We ran DFT (PBEsol) on a slab model of the (112̄0) surface of TiSe (about 8 Å thick, with sulfur in place of the outermost selenium) and found that its mean distance to the closest neighbouring atom is 2.472 Å, its height difference Δz between the highest and lowest atoms is 6.693 Å and its substituent–host NN distance in the slab is 2.463 Å.
When the (1 1 0) surface plane of TiVRuSn (F4̄3m) (t_film = 11.1 Å) is calculated with DFT (r2SCAN), the mean distance to the closest neighbouring atom is 2.635 Å, the z_max − z_min of the slab's atomic positions is 9.427 Å and the shortest nearest-neighbor distance is 2.477 Å.
When the (100) surface of WCo2Ni (I4/mmm) (5.4 Å film) is calculated with DFT (r2SCAN), the mean distance to the closest neighbouring atom is 2.436 Å, the z_max − z_min of the slab's atomic positions is 3.556 Å and the shortest nearest-neighbor distance is 2.397 Å.
When the (1 1 0) surface plane of MnCo₅ (P4/mmm) (t_film = 10.3 Å) is calculated with DFT (PBEsol) (remark: doubtful), the mean distance to the closest neighbouring atom is 2.408 Å, the z_max − z_min of the slab's atomic positions is 8.962 Å and the shortest nearest-neighbor distance is 2.381 Å.
We ran DFT (r2SCAN) on the (1 1 0) surface plane of Sc₅Rh₄Sn (P4/mmm) (t_film = 8.9 Å) and found that its mean distance to the closest neighbouring atom is 2.726 Å, its z_max − z_min of the slab's atomic positions is 6.951 Å and its shortest nearest-neighbor distance is 2.610 Å.
When a slab model of the (100) surface of BaPdInSn₂ (film thickness ~10 Å, plane indexed on the ordered lattice, Cd replacing the outermost In atoms) is calculated with DFT (PBEsol), the mean distance to the closest neighbouring atom is 2.834 Å, the height difference Δz between the highest and lowest atoms is 7.449 Å and the substituent–host NN distance in the slab is 2.722 Å.
When the (101̄0) surface plane of Sc₃Rh₂In₃ (P6̄2m) (t_film = 12.8 Å) is calculated with DFT (r2SCAN), the mean distance to the closest neighbouring atom is 2.733 Å, the z_max − z_min of the slab's atomic positions is 11.42 Å and the shortest nearest-neighbor distance is 2.544 Å.
When the (110) surface of Nb3Cr (Fm-3m) (4.5 Å film) is calculated with DFT (r2SCAN), the mean distance to the closest neighbouring atom is 2.529 Å, the z_max − z_min of the slab's atomic positions is 2.400 Å and the shortest nearest-neighbor distance is 2.462 Å.
We ran DFT (r2SCAN) on the (112̄0) surface plane of Zr₂C (R3̄m) (t_film = 6.6 Å) and found that its mean distance to the closest neighbouring atom is 2.192 Å, its z_max − z_min of the slab's atomic positions is 4.975 Å and its shortest nearest-neighbor distance is 2.135 Å.
When the (0 1 0) surface plane of Y₂Cu₂Ga (C2/c) (t_film = 10.8 Å) is calculated with DFT (r2SCAN), the mean distance to the closest neighbouring atom is 2.641 Å, the z_max − z_min of the slab's atomic positions is 9.590 Å and the shortest nearest-neighbor distance is 2.407 Å.
When the (11-20) surface of Ag6Cu (R-3m) (4.3 Å film) is calculated with DFT (r2SCAN), the mean distance to the closest neighbouring atom is 2.727 Å, the z_max − z_min of the slab's atomic positions is 2.831 Å and the shortest nearest-neighbor distance is 2.336 Å.
We ran DFT (r2SCAN) on the (1 1 0) surface plane of B19 TiPt (t_film = 7.1 Å) and found that its mean distance to the closest neighbouring atom is 2.518 Å, its z_max − z_min of the slab's atomic positions is 5.713 Å and its shortest nearest-neighbor distance is 2.440 Å.
We ran hybrid DFT (HSE06) on the (1 1 0) surface plane of Pb₂CdSeTe₂ (C2/m) (t_film = 8.3 Å) and found that its mean distance to the closest neighbouring atom is 2.809 Å, its z_max − z_min of the slab's atomic positions is 7.161 Å and its shortest nearest-neighbor distance is 2.676 Å.
When the (11-20) surface of Co4Cu3 (R-3m) (4.9 Å film) is calculated with DFT (r2SCAN), the mean distance to the closest neighbouring atom is 2.366 Å, the z_max − z_min of the slab's atomic positions is 3.646 Å and the shortest nearest-neighbor distance is 2.324 Å.
When the (1 0 0) surface plane of In₃Ga₂As₅ (C2) (t_film = 18.7 Å) is calculated with DFT (r2SCAN), the mean distance to the closest neighbouring atom is 2.533 Å, the z_max − z_min of the slab's atomic positions is 18.54 Å and the shortest nearest-neighbor distance is 2.453 Å.
We ran DFT (PBEsol) on the (101̄0) surface plane of GdPdSb (P6₃mc) (t_film = 7.9 Å) and found that its mean distance to the closest neighbouring atom is 2.756 Å, its z_max − z_min of the slab's atomic positions is 6.644 Å and its shortest nearest-neighbor distance is 2.627 Å.
We ran DFT (r2SCAN) on the (10-10) surface of MgHf2Pt4Zn (R-3m) (6.5 Å film) and found that its mean distance to the closest neighbouring atom is 2.638 Å, its z_max − z_min of the slab's atomic positions is 5.646 Å and its shortest nearest-neighbor distance is 2.570 Å.
We ran DFT (PBEsol) on a slab model of the (100) surface of Hf₅In₂ (~13 Å slab cut parallel to {211} of the cubic parent structure, with Nb occupying the outermost Hf sites) and found that its mean distance to the closest neighbouring atom is 2.917 Å, its height difference Δz between the highest and lowest atoms is 10.31 Å and its substituent–host NN distance in the slab is 2.764 Å.
We ran DFT (r2SCAN) on the (1 1 0) surface plane of MgYAuCu (F4̄3m) (t_film = 4.7 Å) and found that its mean distance to the closest neighbouring atom is 2.748 Å, its z_max − z_min of the slab's atomic positions is 2.662 Å and its shortest nearest-neighbor distance is 2.732 Å.
We ran hybrid DFT (HSE06) on the (1 1 1) surface plane of Cs₂PoI₆ (Fm3̄m) (t_film = 20.3 Å) and found that its mean distance to the closest neighbouring atom is 3.253 Å, its z_max − z_min of the slab's atomic positions is 17.39 Å and its shortest nearest-neighbor distance is 2.980 Å.
When an ultrathin sheet of Ga₂TeSe (C2/m) (number of layers: 3) is calculated with r²SCAN+D3(BJ), the mean distance to the closest neighbouring atom is 2.488 Å, the height difference Δz between the highest and lowest atoms is 21.66 Å and the average layer-to-layer distance is 8.316 Å.
When the (101̄0) surface plane of La₃RuIn (P6₃/mmc) (t_film = 19.5 Å) is calculated with DFT (r2SCAN), the mean distance to the closest neighbouring atom is 2.941 Å, the z_max − z_min of the slab's atomic positions is 17.84 Å and the shortest nearest-neighbor distance is 2.667 Å.
When the (101̄0) surface plane of Ca₃PdIn₃Ge₂ (P6̄2m) (t_film = 18.9 Å) is calculated with DFT (r2SCAN), the mean distance to the closest neighbouring atom is 2.882 Å, the z_max − z_min of the slab's atomic positions is 17.91 Å and the shortest nearest-neighbor distance is 2.742 Å.
We ran DFT (r2SCAN) on the (101̄0) surface plane of LiRhSe₂ (P3̄m1) (t_film = 13.0 Å) and found that its mean distance to the closest neighbouring atom is 2.517 Å, its z_max − z_min of the slab's atomic positions is 11.74 Å and its shortest nearest-neighbor distance is 2.390 Å.